First-principles data

211 MAX phase AlCTi₂, dilute Si solute | DFT-r2SCAN (remark: it replaces Al; with a chemical potential of -0.83 eV for the replaced atom) | heat of solution from its element: -1.07 eV